{"compound": "Hf1 N4 Ti2 V1", "space_group": "Cmmm", "method": "PET-OMAD-S (machine-learned potential)", "E_f [eV/atom]": -1.7}
{"compound": "MgPb2SnSeS3", "space_group": "Pm", "method": "SCAN", "E_f [eV/atom]": -0.8}